According to DFT (r2SCAN), an O atom (bonded to 1 Ga and 2 Zn; to 2 Ga and 2 Zn without the defect; 2.00 Å from the defect) at an O vacancy holding one H (charge +1; as H on metal; the missing O was bonded to 1 In, 1 Ga and 2 Zn; nearest metals Ga at 2.0 Å, Zn at 2.2 Å, Zn at 2.4 Å, In at 3.0 Å and Ga at 3.1 Å) in amorphous InGaZnO4 (remark: not checked against measurements; a learned potential made the glass; without the cell's charged background, about 0.2 eV higher per unit of positive charge; with the core hole its sign may differ) has an O 1s XPS binding energy shift (initial-state approximation) referenced to the mean of all O sites in the defect-free film of -0.35 eV and an initial-state chemical shift of the O 1s XPS binding energy from the same atom's defect-free value of -0.19 eV.